crystal  space group  system  theory  average transverse strain [%]
GaAlP2  P3m1  +2% uniaxial strain along [1-100]  PBEsol  -0.470